Simulation summary

Formula & Symmetry & Functional & Remark & Electron effective mass m* [m_0] \\
\hline
GaBP2 & P-4m2 & DFT (PBEsol) & doubtful: the gap is so narrow that the bands may be inverted & 0.25 \\